Calculated properties

Q: What does r²SCAN give for SrRu₂As₂ (I4/mmm, tetragonal)?
A: The mass density is 7.34 g/cm^3, the energy relative to the most stable decomposition products is -117 meV per atom, the crystal binding energy relative to isolated atoms is 4.79 eV/atom and the density of states at the Fermi energy is 0.33 per eV per atom.

Task: estimate the r²SCAN result for Sc₅Ti₃N₈ (R-3m, rhombohedral).
Answer: mass density 4.73 g/cm^3, energy relative to the most stable decomposition products 4 meV per atom, crystal binding energy relative to isolated atoms 6.62 eV/atom and density of states at the Fermi energy 0.27 per eV per atom